First-principles data

formula	symmetry	method	remark	ΔH_f [eV per atom]
LaYSbN2	I4mm, #107	PBEsol	-	-0.85
NaLiIn2Te4	I-4, #82	HSE06	-	-0.74
Ba2Ca2Sb2O	I4/mmm, #139	r²SCAN	-	-1.90
Fe2P2O7	C2/m	rev-vdW-DF2	doubtful: it includes the strain energy of another functional's geometry	-1.87
Na2CdZn3AlGaS8	P1, #1	TM	doubtful: it includes the strain energy of another functional's geometry	-0.91
Li3Ag2HgAt6	P31m, #157	r²SCAN	-	-0.82
Y4ZnGa3	P4/mmm	HSE06	doubtful: it includes the strain energy of another functional's geometry	-0.62
Rb4Pt2S2TeSe	Cm, #8	PET-OMAD-S (machine-learned potential)	-	-0.86
MgScTa	I4mm, #107	LAK	-	0.10
Hf2N2S	P63/mmc, #194	HSE06	doubtful: it includes the strain energy of another functional's geometry	-1.88
HfNF	R-3m, #166	HSE06	-	-2.64
Y4GeO8	C2/m, #12	r²SCAN	-	-3.29